alpha-cristobalite SiO2 (101) surface carrying 4.9 × 10¹⁴ single silanols/cm², band of the bend of OH bonded to Ru and Si (mixed with the Si-O stretch of O bonded to Ru and Si; one mode per cell) at the reacting site after the step O-Ru(EtCp)* + N2H4 → O-Ru(NHNH2)* + EtCpH (earlier: Ru(EtCp)(dmpd) binds at O-H and loses dmpd as Hdmpd; dmpd = 2,4-dimethylpentadienyl), 1.6 nm² supercell by rev-vdW-DF2 (remark: not checked against measurements; the product may have lower forms) -> infrared intensity (per cell, field normal to the surface) 44 km/mol